Simulation summary

Crystal & Symmetry & Theory & Remark & Computed energy gap [eV] \\
\hline
S$_2$Sb$_6$Se$_3$Te$_4$ & No. 8 & HSE06 hybrid DFT & doubtful: the gap is so narrow that the bands may be crossed or inverted & 0.03 \\